With r2SCAN meta-GGA, we obtain for HgTi [P4/nmm] (remark: doubtful) a density of states within about 0.2 eV of the Fermi level of 0.769 states/eV per atom and a mean Fermi velocity of 3.608 10⁵ m/s.
Calculations on Ga2IrLuRu [I-4m2] (using the LaRuIrGa2 cell parameters) with r2SCAN meta-GGA yield a density of states within about 0.2 eV of the Fermi level of 0.284 states/eV per atom, a Drude plasma energy (mean over directions) of 2.036 eV, a Drude plasma energy (in the basal plane) of 2.263 eV, a Drude plasma energy (along c) of 1.482 eV, a resistivity times mean free path, ρλ (mean over directions) of 49.13 10⁻¹⁶ Ω m² and a resistivity times mean free path, ρλ (in the basal plane) of 40.31 10⁻¹⁶ Ω m².
With HSE06 hybrid DFT, we obtain for CuGeRh2 [Fm-3m] a density of states within about 0.2 eV of the Fermi level of 0.274 states/eV per atom and a mean Fermi velocity of 7.434 10⁵ m/s.
Calculations on SiZn2 [R-3m] with r2SCAN+rVV10 yield a density of states within about 0.2 eV of the Fermi level of 0.290 states/eV per atom.
Calculations on MgN2Ta [I41/amd] with r2SCAN+rVV10 yield a density of states within about 0.2 eV of the Fermi level of 0.201 states/eV per atom.
Calculations on AgPt2Ta [I4/mmm] (using the HfPt2Ag cell parameters) with DFT (PBEsol) yield a density of states within about 0.2 eV of the Fermi level of 0.550 states/eV per atom, a mean Fermi velocity of 2.727 10⁵ m/s, a Drude plasma energy (mean over directions) of 2.952 eV, a Drude plasma energy (in the basal plane) of 2.891 eV, a Drude plasma energy (along c) of 3.071 eV and a resistivity times mean free path, ρλ (mean over directions) of 21.14 10⁻¹⁶ Ω m².
With vdW-DF-C09, we obtain for IrMo [Amm2] a density of states within about 0.2 eV of the Fermi level of 0.758 states/eV per atom.
Calculations on W2Ru3Al [P4/mmm] (on the lattice of Ti2Ru3Al) with mBEEF yield a density of states within about 0.2 eV of the Fermi level of 1.010 states/eV per atom.
Calculations on ordered Ge0.5Si2.5C [Amm2] (at 4.5 GPa) with TPSS yield a density of states within about 0.2 eV of the Fermi level of 0.142 states/eV per atom.
With OFR2, we obtain for S2Se2SnV [P-3m1] a density of states within about 0.2 eV of the Fermi level of 0.331 states/eV per atom, a spin polarisation near the Fermi level of 82.38 % and a largest spin moment on one atom of 1.309 μB.
Calculations on OSbYZn [R-3m] with r2SCAN meta-GGA yield a density of states within about 0.2 eV of the Fermi level of 0.040 states/eV per atom.
With DFT-LDA, we obtain for BiS2Ti [P-6m2] a density of states within about 0.2 eV of the Fermi level of 0.681 states/eV per atom, a mean Fermi velocity of 4.029 10⁵ m/s and a largest spin moment on one atom of 0.000 μB.
With WC+SOC, we obtain for Ir4Ga3Al [P4/mmm] a density of states within about 0.2 eV of the Fermi level of 0.364 states/eV per atom.
With HISS, we obtain for MoW4Zr [F-43m] a density of states within about 0.2 eV of the Fermi level of 0.549 states/eV per atom.
With r2SCAN+SOC, we obtain for AlGaNbTi [Pmmm] (-2% equibiaxial strain in (100)) a density of states within about 0.2 eV of the Fermi level of 0.490 states/eV per atom, a mean Fermi velocity of 5.304 10⁵ m/s, an energy relative to the unstrained cell of 5.822 meV/atom and a mean in-plane stress, positive in tension of -3.274 GPa.
With DFT-LDA, we obtain for PtRh [Pmmn] a density of states within about 0.2 eV of the Fermi level of 1.596 states/eV per atom and a mean Fermi velocity of 3.479 10⁵ m/s.
With DFT (PBEsol), we obtain for IrMo5NbPt [Pmm2] a density of states within about 0.2 eV of the Fermi level of 1.179 states/eV per atom, a shear modulus (Hill average) of 100.9 GPa, a Young's modulus (Hill average) of 270.7 GPa, a Poisson's ratio (Hill average) of 0.341, a longitudinal speed of sound in a polycrystal of 5.686 km/s and a transverse speed of sound in a polycrystal of 2.794 km/s.
Calculations on Sc4SbTe4 [C2/m] (-3% uniaxial strain along [001], other dimensions held) with r2SCAN+D3(BJ)-ATM yield a density of states within about 0.2 eV of the Fermi level of 0.319 states/eV per atom, an energy relative to the unstrained cell of 6.788 meV/atom and a uniaxial stress, positive in tension of -2.753 GPa.
With DFT (PBEsol), we obtain for Ti2ZnGe3 [Amm2] (+2% biaxial strain in the (100) plane) a density of states within about 0.2 eV of the Fermi level of 0.504 states/eV per atom, an energy relative to the unstrained cell of 7.370 meV/atom and a mean in-plane stress, positive in tension of 3.680 GPa.
With vdW-DF-cx, we obtain for InScTe2 [P63/mmc] a density of states within about 0.2 eV of the Fermi level of 0.191 states/eV per atom.
With optB88-vdW, we obtain for NbSbV2 [Ama2] (using the Ti2NbSb cell parameters) a density of states within about 0.2 eV of the Fermi level of 0.769 states/eV per atom.
With r2SCAN meta-GGA, we obtain for BaZnSi [P63/mmc] a density of states within about 0.2 eV of the Fermi level of 0.226 states/eV per atom.
With HSE06 hybrid DFT, we obtain for Pb2Sc3 [R-3m] a density of states within about 0.2 eV of the Fermi level of 0.894 states/eV per atom.
Calculations on F6LiTe [Fm-3m] with r2SCAN+D3(BJ) yield a density of states within about 0.2 eV of the Fermi level of 0.430 states/eV per atom.
With HSE06 hybrid DFT, we obtain for N2YZr [P4/mmm] a density of states within about 0.2 eV of the Fermi level of 0.193 states/eV per atom and a mean Fermi velocity of 10.21 10⁵ m/s.
With DFT (PBEsol), we obtain for NiPt2W [Pmmm] a density of states within about 0.2 eV of the Fermi level of 0.700 states/eV per atom, a mean Fermi velocity of 4.828 10⁵ m/s, a shear modulus (Hill average) of 140.4 GPa, a Young's modulus (Hill average) of 364.1 GPa, a Drude plasma energy (mean over directions) of 6.063 eV and a resistivity times mean free path, ρλ (mean over directions) of 7.411 10⁻¹⁶ Ω m².
Calculations on La2PtSi3 [Imm2] with HISS yield a density of states within about 0.2 eV of the Fermi level of 0.330 states/eV per atom.
With DFT-LDA, we obtain for ordered V3Ge0.5Sn0.5 [Pm-3] a density of states within about 0.2 eV of the Fermi level of 1.494 states/eV per atom.
With BEEF-vdW, we obtain for MgZrZn2 [Amm2] a density of states within about 0.2 eV of the Fermi level of 0.627 states/eV per atom and a mean Fermi velocity of 3.972 10⁵ m/s.
Calculations on Zr3PtCu2Zn3 [P-62m] with HSE06 hybrid DFT yield a density of states within about 0.2 eV of the Fermi level of 0.690 states/eV per atom.
With r2SCAN meta-GGA, we obtain for CuHfSc2 [P4/mmm] (uniaxially strained by +0.5% along [001]) a density of states within about 0.2 eV of the Fermi level of 1.019 states/eV per atom, a mean Fermi velocity of 2.828 10⁵ m/s, an energy relative to the unstrained cell of 0.121 meV/atom and a uniaxial stress, positive in tension of 0.483 GPa.
Calculations on CdCu3Y2 [P4mm] with HSE06 hybrid DFT yield a density of states within about 0.2 eV of the Fermi level of 0.243 states/eV per atom.